## NiSbBO5 (space group C2/c)
r²SCAN+U results
number of 3d electrons per nickel atom in filled states: 8.2
DOS-weighted average of E − E_VBM over occupied Ni 3d states: -2.79 eV
number of 5s electrons per antimony atom in filled states: 0.7
DOS-weighted average of E − E_VBM over occupied Sb 5s states: -8.92 eV
number of 5p electrons per antimony atom in filled states: 1.1
DOS-weighted average of E − E_VBM over occupied Sb 5p states: -5.62 eV

## BaPdCu₂ (space group R3m)
r2SCAN results
number of 5p electrons per barium atom in filled states: 6.0
barycentre of the filled part of the Ba 5p band referenced to the Fermi energy: -13.98 eV
number of 4d electrons per palladium atom in filled states: 9.6
barycentre of the filled part of the Pd 4d band referenced to the Fermi energy: -2.98 eV
number of 3d electrons per copper atom in filled states: 9.8
barycentre of the filled part of the Cu 3d band referenced to the Fermi energy: -2.72 eV

## Sr₆AgIn₅ (space group Cmmm)
r2SCAN results
number of 4d electrons per silver atom in filled states: 9.9
barycentre of the filled part of the Ag 4d band referenced to the Fermi energy: -4.64 eV
number of 5s electrons per indium atom in filled states: 1.6
barycentre of the filled part of the In 5s band referenced to the Fermi energy: -5.16 eV
number of 5p electrons per indium atom in filled states: 2.7
barycentre of the filled part of the In 5p band referenced to the Fermi energy: -1.21 eV

## Fr3ZnBr5 (space group I4/mcm)
r²SCAN+rVV10 results
number of 3d electrons per zinc atom in filled states: 10
DOS-weighted average of E − E_VBM over occupied Zn 3d states: -5.55 eV
number of 4p electrons per bromine atom in filled states: 5.7
DOS-weighted average of E − E_VBM over occupied Br 4p states: -1.13 eV

## Ba₂La₄Bi₃N₂ (space group I4/mmm)
r²SCAN+rVV10 results
number of 5p electrons per barium atom in filled states: 5.9
barycentre of the filled part of the Ba 5p band referenced to the Fermi energy: -14.04 eV
number of 5d electrons per lanthanum atom in filled states: 1.8
barycentre of the filled part of the La 5d band referenced to the Fermi energy: -2.44 eV
number of 4f electrons per lanthanum atom in filled states: 0.2
barycentre of the filled part of the La 4f band referenced to the Fermi energy: -1.93 eV

## YScNi₂Ga₂ (space group P3̄m1)
r2SCAN results
number of 4s electrons per gallium atom in filled states: 1.2
barycentre of the filled part of the Ga 4s band referenced to the Fermi energy: -6.63 eV
number of 4p electrons per gallium atom in filled states: 2.6
barycentre of the filled part of the Ga 4p band referenced to the Fermi energy: -2.33 eV

## Co₆Ga₅Ge (space group Cmmm)
r2SCAN results
number of 4s electrons per germanium atom in filled states: 1.3
barycentre of the filled part of the Ge 4s band referenced to the Fermi energy: -10.19 eV
number of 4p electrons per germanium atom in filled states: 2.9
barycentre of the filled part of the Ge 4p band referenced to the Fermi energy: -5.13 eV

## monoclinic Gd₂W₃O₁₂
r2SCAN results
number of 2p electrons per oxygen atom in filled states: 4.8
DOS-weighted average of E − E_VBM over occupied O 2p states: -2.10 eV

## TlBiCd₂O₆ (space group P2₁/c)
r2SCAN results
number of 6p electrons per bismuth atom in filled states: 1.1
DOS-weighted average of E − E_VBM over occupied Bi 6p states: -3.76 eV
number of 4d electrons per cadmium atom in filled states: 9.9
DOS-weighted average of E − E_VBM over occupied Cd 4d states: -6.26 eV
number of 2p electrons per oxygen atom in filled states: 5.1
DOS-weighted average of E − E_VBM over occupied O 2p states: -1.90 eV

## Mg2AlB6 (space group Pbam)
r2SCAN results
number of 3p electrons per aluminum atom in filled states: 1.7
barycentre of the filled part of the Al 3p band referenced to the Fermi energy: -6.86 eV
number of 2p electrons per boron atom in filled states: 2.8
barycentre of the filled part of the B 2p band referenced to the Fermi energy: -4.24 eV

## Y3PtAl3Si2 (space group P-62m)
r2SCAN results
number of 4d electrons per yttrium atom in filled states: 2.2
barycentre of the filled part of the Y 4d band referenced to the Fermi energy: -2.88 eV
number of 5d electrons per platinum atom in filled states: 8.9
barycentre of the filled part of the Pt 5d band referenced to the Fermi energy: -4.53 eV
number of 3p electrons per aluminum atom in filled states: 2.2
barycentre of the filled part of the Al 3p band referenced to the Fermi energy: -3.89 eV

## Ca2RhIrN2 (space group Pmmm)
r2SCAN results
number of 4d electrons per rhodium atom in filled states: 8.0
barycentre of the filled part of the Rh 4d band referenced to the Fermi energy: -2.54 eV
number of 5d electrons per iridium atom in filled states: 7.7
barycentre of the filled part of the Ir 5d band referenced to the Fermi energy: -2.69 eV
number of 2p electrons per nitrogen atom in filled states: 4.3
barycentre of the filled part of the N 2p band referenced to the Fermi energy: -4.80 eV